DFT results

Crystal & Theory & Reaction enthalpy at 298 K [kJ/mol] \\
\hline
homogeneous gas reaction AlF₃ + H → AlF₂ + HF (abstraction by H) & CCSD(T)//ωB97X-D3(BJ) & 83.4 \\